DFT results

Ba2LaZrO6 in C2/m (-2.4% uniaxial strain along [010], other dimensions held) was studied in MACE-MPA-0 (machine-learned potential), where its lowest zone-center optical phonon frequency (negative if imaginary) equals 46.55 1/cm.